IrSi (space group P21/c), (010) surface, 11.4 Å film
functional: DFT-HSE06
density of states within about 0.2 eV of the Fermi level: 0.190 states/eV per atom

Sc2LiAgHf2Se8 (space group Imm2)
functional: LAK
remark: doubtful: it includes the strain energy of another functional's geometry
energy of mixing from ScLiHfSe4 and ScAgHfSe4 in the Imma structure: 1.960 meV/atom

B2 PdAl, substitutional antimony impurity at the palladium site, 1 in 16
functional: DFT (LDA)
density of states within about 0.4 eV of the Fermi level: 0.294 states/eV per atom

monoclinic Ca2BiF (space group P21/c)
functional: DFT-HSE06
volume: 26.5 Å³/atom

monoclinic ordered InAs0.4Sb0.6(010) surface (space group Cm), 4.5 Å film
functional: HSE12
ionization energy: 5.41 eV

Mn3Au4 (space group I4/mmm), V substituting for Mn (14-fold site), 1 in 15
functional: DFT-PBEsol
remark: not the ground state
density of states within about 0.4 eV of the Fermi level: 0.654 states/eV per atom
spin polarisation near the Fermi level: -22.63 %
net spin moment of the cell: 54.71 μB
largest spin moment on one atom: 3.886 μB

Sn4SSe7 (space group Cm), sheet, 2 layers
functional: r2SCAN-L
remark: doubtful
ionization energy: 6.10 eV

hexagonal LaRh2(10-10) surface (space group P63/mmc), 4.6 Å film
functional: rev-vdW-DF2
density of states within about 0.2 eV of the Fermi level: 1.391 states/eV per atom

rhombohedral MnHgSe2(11-20) surface (space group R-3m), 6.7 Å film
functional: DFT-r2SCAN
work function: 5.19 eV

monoclinic ordered MoTe1.25S0.75 (space group Cm)
functional: vdW-DF-cx
remark: doubtful: it includes the strain energy of another functional's geometry
energy of mixing from MoS2 and MoTe2 in the R3m structure: 27.19 meV/atom

tetragonal MnFe2Ni2 (space group P4/mmm), substitutional chromium impurity at the iron site (next to 4 Fe, 4 Mn and 4 Ni), 25% Cr
functional: DFT-PBEsol
remark: doubtful
density of states within about 0.4 eV of the Fermi level: 1.091 states/eV per atom
spin polarisation near the Fermi level: 1.19 %
net spin moment of the cell: 8.14 μB
largest spin moment on one atom: 2.486 μB

hexagonal Nb3V2N5 (space group P-6m2), neutral vacancy on the vanadium sublattice, 40-atom cell, from the pure elements
functional: DFT-r2SCAN
formation energy: 4.20 eV

monoclinic CsZnInP2 (space group C2/m)
functional: DFT-HSE06
formation energy: -0.41 eV/atom

chalcopyrite-type silver iron disulfide, substitutional lead impurity at the silver site, 1 in 16
functional: DFT-PBEsol
computed gap between filled and empty levels: 0.000 eV

tetragonal Zr2GaSb3 (space group P-4m2)
functional: GAM
density of states within about 0.4 eV of the Fermi level: 0.409 states/eV per atom

monoclinic ordered Sn0.3Ge0.6Si0.1 (space group Cm)
functional: DFT-PBEsol
density of states within about 0.4 eV of the Fermi level: 0.064 states/eV per atom